Calculated properties

crystal & symmetry & theory & result \\
\hline
KCa(NH$_{2}$)$_{3}$ & P2$_{1}$/c, #14 & DFT (r2SCAN) & mean net atomic charge of K from Bader analysis 0.84 e; mean net atomic charge of Ca from Bader analysis 1.57 e; mean net atomic charge of N from Bader analysis -1.38 e; mean net atomic charge of H from Bader analysis 0.29 e \\
Mn$_{3}$Fe$_{13}$ & Amm2, #38 & DFT (r2SCAN) & mean net atomic charge of Mn from Bader analysis 0.24 e; mean net atomic charge of Fe from Bader analysis -0.06 e \\
RhZn$_{3}$ & I4/mmm, #139 & DFT (r2SCAN) & mean net atomic charge of Rh from Bader analysis -0.70 e; mean net atomic charge of Zn from Bader analysis 0.23 e \\
CsNaTl$_{2}$Cl$_{4}$ & Imma, #74 & r²SCAN+rVV10 & mean net atomic charge of Cs from Bader analysis 0.83 e; mean net atomic charge of Na from Bader analysis 0.90 e; mean net atomic charge of Tl from Bader analysis 0.73 e; mean net atomic charge of Cl from Bader analysis -0.80 e \\
Pd7AgAs2 & I4/mmm & DFT (r2SCAN) & mean net atomic charge of Pd from Bader analysis -0.08 e; mean net atomic charge of Ag from Bader analysis 0.14 e; mean net atomic charge of As from Bader analysis 0.19 e \\
Tl$_{3}$ThNp$_{2}$Te$_{6}$ & C2/m, #12 & r²SCAN+rVV10 & mean net atomic charge of Tl from Bader analysis 0.49 e; mean net atomic charge of Th from Bader analysis 1.92 e; mean net atomic charge of Np from Bader analysis 1.56 e; mean net atomic charge of Te from Bader analysis -1.09 e \\
Sc3PdGa & Cmcm & DFT (r2SCAN) & mean net atomic charge of Sc from Bader analysis 1.24 e; mean net atomic charge of Pd from Bader analysis -1.93 e; mean net atomic charge of Ga from Bader analysis -1.54 e \\
Sr$_{2}$Pd$_{3}$Si & R$\bar{3}$m, #166 & DFT (r2SCAN) & mean net atomic charge of Sr from Bader analysis 1.30 e; mean net atomic charge of Pd from Bader analysis -0.77 e; mean net atomic charge of Si from Bader analysis -0.31 e \\
LaPdZn$_{2}$Al & Imm2, #44 & DFT (r2SCAN) & mean net atomic charge of La from Bader analysis 1.55 e; mean net atomic charge of Pd from Bader analysis -1.68 e; mean net atomic charge of Zn from Bader analysis -0.45 e; mean net atomic charge of Al from Bader analysis 1.02 e \\
Ca$_{7}$Pt$_{2}$Au$_{2}$ & Imm2, #44 & DFT (r2SCAN) & mean net atomic charge of Ca from Bader analysis 1.30 e; mean net atomic charge of Pt from Bader analysis -2.56 e; mean net atomic charge of Au from Bader analysis -1.98 e \\
La4Zn3Si & P4/mmm & DFT (r2SCAN) & mean net atomic charge of La from Bader analysis 1.17 e; mean net atomic charge of Zn from Bader analysis -1.05 e; mean net atomic charge of Si from Bader analysis -1.55 e \\
EuMgRh & P-62m & DFT (r2SCAN) & mean net atomic charge of Eu from Bader analysis 1.15 e; mean net atomic charge of Mg from Bader analysis 1.36 e; mean net atomic charge of Rh from Bader analysis -2.51 e \\
TiMo4 & R-3m & DFT (r2SCAN) & mean net atomic charge of Ti from Bader analysis 1.22 e; mean net atomic charge of Mo from Bader analysis -0.30 e \\
Na2Pt3In & R-3m & DFT (r2SCAN) & mean net atomic charge of Na from Bader analysis 0.82 e; mean net atomic charge of Pt from Bader analysis -0.75 e; mean net atomic charge of In from Bader analysis 0.62 e \\
Rb2LiPS4 & P-1 & r²SCAN+rVV10 & mean net atomic charge of Rb from Bader analysis 0.83 e; mean net atomic charge of Li from Bader analysis 0.88 e; mean net atomic charge of P from Bader analysis 1.56 e; mean net atomic charge of S from Bader analysis -1.02 e \\
Mg$_{5}$AgGa$_{6}$ & Immm, #71 & DFT (r2SCAN) & mean net atomic charge of Mg from Bader analysis 1.53 e; mean net atomic charge of Ag from Bader analysis -0.67 e; mean net atomic charge of Ga from Bader analysis -1.17 e \\
Zr$_{2}$CoSn$_{2}$ & C2/m, #12 & DFT (r2SCAN) & mean net atomic charge of Zr from Bader analysis 1.36 e; mean net atomic charge of Co from Bader analysis -0.96 e; mean net atomic charge of Sn from Bader analysis -0.88 e \\
RbGdF$_{4}$ & P4/mmm, #123 & DFT (r2SCAN) & mean net atomic charge of Rb from Bader analysis 0.91 e; mean net atomic charge of Gd from Bader analysis 2.37 e; mean net atomic charge of F from Bader analysis -0.82 e \\
Pu$_{2}$BrF$_{4}$ & R$\bar{3}$m, #166 & r²SCAN+U & mean net atomic charge of Pu from Bader analysis 2.00 e; mean net atomic charge of Br from Bader analysis -0.75 e; mean net atomic charge of F from Bader analysis -0.82 e \\
C$_{18}$H$_{16}$F$_{4}$N$_{2}$ & P$\bar{1}$, #2 & r²SCAN+rVV10 & mean net atomic charge of C from Bader analysis 0.25 e; mean net atomic charge of H from Bader analysis 0.05 e; mean net atomic charge of N from Bader analysis -1.22 e; mean net atomic charge of F from Bader analysis -0.69 e \\
alpha-PdBi$_{2}$ & - & DFT (r2SCAN) & mean net atomic charge of Pd from Bader analysis -0.51 e; mean net atomic charge of Bi from Bader analysis 0.25 e \\
BaAg$_{6}$Te$_{4}$ & Cm, #8 & r²SCAN+rVV10 & mean net atomic charge of Ag from Bader analysis 0.12 e; mean net atomic charge of Ba from Bader analysis 1.40 e; mean net atomic charge of Te from Bader analysis -0.53 e \\
Sr$_{3}$Mn$_{2}$Cu$_{2}$As$_{4}$ & P$\bar{3}$m1, #164 & DFT (r2SCAN) & mean net atomic charge of Sr from Bader analysis 1.43 e; mean net atomic charge of Mn from Bader analysis 0.84 e; mean net atomic charge of Cu from Bader analysis -0.12 e; mean net atomic charge of As from Bader analysis -1.43 e \\
Ca$_{3}$MgAg$_{2}$ & P4/mmm, #123 & DFT (r2SCAN) & mean net atomic charge of Ca from Bader analysis 1.29 e; mean net atomic charge of Mg from Bader analysis -0.94 e; mean net atomic charge of Ag from Bader analysis -1.46 e \\